Calculated properties

| formula | symmetry | method | remark | bulk modulus [GPa] |
|---|---|---|---|---|
| Nb2RuAl3 | P63/mmc | hybrid DFT (HSE06) | - | 182 |
| HfTa3 | P4/mmm | DFT (r2SCAN) | - | 171 |
| F4Fr5H | I4/m | PET-MAD-S 1.6 (machine-learned potential) | - | 23 |
| CuHg2Mg15Rh3 | C2/m | PET-OMAD-S (machine-learned potential) | - | 55 |
| Al2CaTe4 | I422 | PET-MAD-S 1.6 (machine-learned potential) | - | 29 |
| BaGa4Pd3 | P4/mmm | PET-MAD-S 1.6 (machine-learned potential) | - | 79 |
| AsBa2MgSb | Cmc21 | DFT-PBEsol | - | 33 |
| Sr2Pt4NiGe3 | P-4m2 | DFT-PBEsol | - | 120 |
| Ba2Sc2Au2Te3Se3 | Pm | PET-MAD-S 1.6 (machine-learned potential) | - | 44 |
| GeNiPdSi | Pmc21 | PET-OMat-S (machine-learned potential) | - | 140 |
| Au8TaZr | Cmmm | DFT-PBEsol | doubtful: it relaxed to a cell whose proportions differ from the given one's by over 8% | 170 |
| AlGa2Ir3 | P4/mmm | PET-MAD-S 1.6 (machine-learned potential) | - | 205 |